Calculated properties

Task: estimate the HSEsol+SOC result for In4N3P in No. 156.
Answer: computed band gap Eg 0.00 eV

Task: estimate the HISS result for Sr2AuBiO6 in C2/m.
Answer: computed band gap Eg 3.67 eV

As measured, C (P63/mmc) has a band gap of 0.0 eV (graphite, 0 K).
Task: estimate the HSE03 result for graphite (C) in No. 194.
Answer: computed band gap Eg 0.00 eV

Q: What does r²SCAN+rVV10 give for ordered PbS0.6Se0.4 in No. 166 (under uniaxial strain of -4.5% in the [0001] direction, other dimensions fixed) (remark: doubtful: the gap is so narrow that the bands may be crossed or inverted)?
A: The computed band gap Eg is 0.07 eV.